Ga3Al2P3Sb2 (R3m), Ge substituting for Al (next to 4 P), 12.5% Ge by rVV10 => density of states within about 0.4 eV of the Fermi energy 0.104 states/eV per atom
Au₈CdCu₅Zn₂ (Cm), dopants far apart by rev-vdW-DF2 => density of states within about 0.4 eV of the Fermi energy 0.291 states/eV per atom
MgSc₃Pt₂ (Pmc2₁), hafnium-for-scandium substitution (Hf_Sc) (site 1 of 3), sublattice concentration 1/12 by HSE06 hybrid DFT => density of states within about 0.4 eV of the Fermi energy 0.593 states/eV per atom
Ta₂NbMoCo₈ (P3m1) by GGA-PBEsol => density of states within about 0.4 eV of the Fermi energy 1.489 states/eV per atom, spin polarization near EF -2.98 %, largest atomic spin magnetic moment 0.307 μB